formula & symmetry & case & functional & remark & result \\
\hline
Heusler Ni2ZrIn & #225 & (111) facet, Zr termination above Ni & r²SCAN & - & E_vac − E_F 2.80 eV \\
YBS3O12 & #15 & vacant oxygen site (Va_O), 8f site at (0.15, 0.15, 0.32) & r2SCAN with HSE06 band edges & further charges may be stable & E(+/2+) - E_VBM 1.69 eV; E_CBM - E(+/2+) 5.88 eV; E(0/+) - E_VBM 1.70 eV; E_CBM - E(0/+) 5.87 eV \\